Within rev-vdW-DF2, CH3COH adsorbed on Pt(111) is found to have a shortest bond from adsorbate C to surface Pt of 1.92 Å, a C-H bond length within the adsorbate of 1.10 Å, a C-C bond length within the adsorbate of 1.49 Å, a C-O bond length within the adsorbate of 1.30 Å and a O-H bond length within the adsorbate of 1.02 Å.